- Y$_{2}$ZnGa$_{2}$ (P4/mbm): r²SCAN 400–700 nm absorption cross section per volume of a sphere in water in the small-particle limit 17 μm²/μm³, 700–1350 nm absorption cross section per volume of a sphere in water in the small-particle limit 5.7 μm²/μm³
- VRuAu (P4/nmm): r²SCAN optical reflectivity R at 450 nm 63 %, optical reflectivity R at 550 nm 64 %, optical reflectivity R at 633 nm 62 %, optical reflectivity R at 650 nm 62 %
- AcTcO$_{4}$F$_{2}$ (P1): r2SCAN + spin-orbit coupling spin-orbit-induced spin splitting in the valence band 120 meV, magnitude of the conduction-band spin splitting 17 meV, spin-splitting coefficient α for conduction electrons 0.07 eV Å
- Cs$_{4}$SnCl$_{6}$ (R$\bar{3}$c): r2SCAN+rVV10 Bader partial charge averaged over Cs sites 0.86 e, Bader partial charge averaged over Sn sites 1.29 e, Bader partial charge averaged over Cl sites -0.79 e
- CaNiCuGa (R3m): r²SCAN width of the photon-energy range with hyperbolic dispersion 0.18 eV, mean imaginary part of the interband dielectric function from 800 to 2500 nm 10
- Mg6IrBi2 intermetallic (P-62m): r²SCAN PDOS(E$_{F}$) of iridium 5d orbitals per eV per atom of Ir 0.28, PDOS(E$_{F}$) of bismuth 6s orbitals per eV per atom of Bi 0.012, PDOS(E$_{F}$) of bismuth 6p orbitals per eV per atom of Bi 0.91
- ScAuZn2 (Fm-3m): r²SCAN ε$_{2}$ at 3 eV excluding the intraband (Drude) term 7.9, ε$_{2}$ at 5 eV excluding the intraband (Drude) term 14
- NiZnSb$_{2}$ (P$\bar{3}$m1): r²SCAN Bader partial charge averaged over Ni sites -0.25 e, Bader partial charge averaged over Zn sites 0.29 e, Bader partial charge averaged over Sb sites -0.02 e